N12 run on CoFe₂B₂ [Immm, orthorhombic], at 10 GPa finished: magnetic moment = 0.68 μ_B/atom
SevenNet-l3i5 (machine-learned potential) run on YC [P6̄m2, hexagonal] finished: average volume per atom = 15.2 Å^3/atom
rSCAN run on cubic perovskite NbSrO₃ finished: formation enthalpy = -3.15 eV/atom
rev-vdW-DF2 run on beta-KrF2 [P42/mnm], at 2 GPa finished: mh* (harmonic average over directions) = 1.827 mₑ